DFT (r2SCAN) run on AuAl (#11), Al_Au–V_Au defect complex, lattice parameter β = 92 deg (remark: not checked against measurements; a lower path may exist; the path runs obliquely to this direction) finished: migration volume Vm across (100) = 5.3 Å3, attempt frequency ν* from harmonic transition-state theory (Vineyard), across (100) = 17 THz, magnitude of the saddle's imaginary frequency across (100) = 1.4 THz
DFT (r2SCAN) run on vanadium disilicide (#180), Si_i center (remark: not checked against measurements) finished: pressure derivative of the migration enthalpy, ∂Hm/∂p, for hops along c = -0.2 Å3, harmonic TST attempt frequency (Vineyard) for hops along c = 25 THz, absolute value of the imaginary vibrational frequency at the transition state for the jump along the c axis = 3.0 THz
DFT (r2SCAN) run on Al5W (#182), V_Al center (remark: not checked against measurements) finished: saddle-point volume minus initial-state volume for a basal-plane jump = 1.9 Å3, harmonic TST attempt frequency (Vineyard) for basal-plane hops = 4.6 THz, magnitude of the imaginary frequency at the saddle point for basal-plane migration = 3.3 THz
DFT (r2SCAN) run on Al3Ni (#62), Al_Ni–V_Ni defect complex (remark: not checked against measurements; a lower path may exist) finished: pressure derivative of the migration enthalpy, ∂Hm/∂p, for hops along b = 1.8 Å3, harmonic transition state theory (hTST) attempt frequency for jumps along b = 840 THz, unstable-mode frequency (magnitude) at the saddle point for diffusion along the b axis = 3.1 THz